r²SCAN+rVV10 run on BeF₂ in No. 137 finished: density = 2.84 g/cm³, energy above competing phases = 87 meV/atom, cohesive energy = 5.32 eV/atom; vs experimental value: BeF2 (amorphous): density = 1.986 g/cm³ (298 K); BeF2 (phase not stated): cohesive energy = 5.13 eV per atom (heats of formation)
r2SCAN run on AgRb₃ in No. 12 finished: density = 2.29 g/cm³, energy above competing phases = 44 meV/atom, cohesive energy = 1.23 eV/atom, states at Fermi level = 0.62 per eV per atom
r²SCAN+U run on NiCsO₂ in No. 177 finished: density = 4.69 g/cm³
r²SCAN+D4 run on NbSI₂ in No. 5 finished: density = 4.88 g/cm³, energy above competing phases = 132 meV/atom
r²SCAN+rVV10 run on AlSiS₃ in No. 162 finished: density = 2.56 g/cm³, energy above competing phases = 47 meV/atom, cohesive energy = 4.48 eV/atom
r2SCAN run on Hf3N4H in P4mm finished: density = 11.11 g/cm³, energy above competing phases = 137 meV/atom, cohesive energy = 6.62 eV/atom, states at Fermi level = 0.12 per eV per atom
r²SCAN+rVV10 run on InK₅Se₄ in No. 14 finished: density = 3.12 g/cm³, energy above competing phases = 28 meV/atom, cohesive energy = 3.06 eV/atom
r²SCAN+U run on Cu3VO4 in C2 finished: density = 5.42 g/cm³
r2SCAN run on Ba4Pb3Ti4Nb4O24 in R-3m finished: density = 6.84 g/cm³, energy above competing phases = 55 meV/atom, cohesive energy = 6.21 eV/atom, states at Fermi level = 0.20 per eV per atom
r2SCAN run on Y3RuSe2 in Immm finished: density = 6.04 g/cm³, energy above competing phases = 92 meV/atom, cohesive energy = 5.35 eV/atom, states at Fermi level = 0.55 per eV per atom
r²SCAN+U run on K₄Cu₃O₅B in No. 62 finished: density = 3.09 g/cm³, energy above competing phases = 50 meV/atom
r2SCAN run on ScBe2C2 in P-3m1 finished: density = 3.17 g/cm³, energy above competing phases = 111 meV/atom, cohesive energy = 5.71 eV/atom, states at Fermi level = 0.35 per eV per atom
r²SCAN+rVV10 run on MgO in Fm-3m finished: density = 3.65 g/cm³, energy above competing phases = -1591 meV/atom, cohesive energy = 5.37 eV/atom; vs experimental value: density = 3.58 g/cm³ (Irtran 5), cohesive energy = 5.225 eV per atom
r2SCAN run on Ba3Sc2S6 in R-3c finished: density = 4.05 g/cm³, energy above competing phases = -27 meV/atom, cohesive energy = 5.28 eV/atom
r²SCAN+rVV10 run on Al₂CuNaTe₄ in No. 121 finished: density = 4.50 g/cm³, energy above competing phases = 84 meV/atom, cohesive energy = 3.37 eV/atom
r2SCAN run on YSi₂ in No. 191 finished: density = 4.21 g/cm³, energy above competing phases = 98 meV/atom, cohesive energy = 5.04 eV/atom, states at Fermi level = 0.60 per eV per atom; vs experimental value: density = 4.265 g/cm³ (hexagonal, X-ray)
vdW-DF-cx run on BiS in No. 164 finished: density = 7.47 g/cm³, energy above competing phases = 32 meV/atom, states at Fermi level = 0.08 per eV per atom; vs experimental value: BiS (phase not stated): density = 7.7 g/cm³
rev-vdW-DF2 run on ZnSrOTe in No. 160 finished: density = 5.27 g/cm³, energy above competing phases = -30 meV/atom
r²SCAN+rVV10 run on RbBaAsSe4 in Pnma finished: density = 4.46 g/cm³, energy above competing phases = 1 meV/atom, cohesive energy = 3.56 eV/atom
r²SCAN+D4 run on Bi2CdS4 in R-3m finished: density = 6.37 g/cm³
r2SCAN run on Os₄ReZr₅ in No. 166 finished: density = 13.26 g/cm³, energy above competing phases = 0 meV/atom, cohesive energy = 7.37 eV/atom, states at Fermi level = 0.24 per eV per atom
r2SCAN run on VTaRbO₅F in No. 9 finished: density = 4.99 g/cm³, energy above competing phases = 134 meV/atom, cohesive energy = 5.91 eV/atom
r2SCAN run on MoNb₂Se in No. 133 finished: density = 8.98 g/cm³, energy above competing phases = 360 meV/atom, cohesive energy = 5.41 eV/atom, states at Fermi level = 0.76 per eV per atom
r2SCAN run on GaLaGeO₅ in No. 55 finished: density = 6.27 g/cm³, energy above competing phases = 13 meV/atom, cohesive energy = 5.68 eV/atom
r²SCAN+rVV10 run on In₃NaRb₂Te₆ in No. 164 finished: density = 5.42 g/cm³, energy above competing phases = 99 meV/atom, cohesive energy = 2.89 eV/atom
r²SCAN+rVV10 run on BaI₂O₆ in No. 9 finished: density = 5.41 g/cm³, cohesive energy = 3.65 eV/atom; vs experimental value: BaI2O6 (C2/c): density = 5.23 g/cm³ (293 K)
r2SCAN run on HoTe in No. 194 finished: density = 8.41 g/cm³, states at Fermi level = 0.607 per eV per atom
r2SCAN run on ScSbO₄ in No. 30 finished: density = 5.50 g/cm³, energy above competing phases = 8 meV/atom, cohesive energy = 5.54 eV/atom
rev-vdW-DF2 run on CaBi in P63/mmc finished: density = 6.03 g/cm³, energy above competing phases = 17 meV/atom, states at Fermi level = 0.28 per eV per atom
r2SCAN run on Mn₄GeSi₃ in No. 6 finished: density = 5.69 g/cm³, energy above competing phases = 137 meV/atom, cohesive energy = 4.03 eV/atom, states at Fermi level = 0.34 per eV per atom
r2SCAN run on Ti2InC in R-3m finished: density = 6.15 g/cm³, cohesive energy = 5.61 eV/atom, states at Fermi level = 0.323 per eV per atom; vs experimental value: Ti2InC (P63/mmc): density = 6.2 g/cm³ (theoretical density from lattice parameters)
r²SCAN+U run on NiPbO₂ in No. 15 finished: density = 6.92 g/cm³, energy above competing phases = 236 meV/atom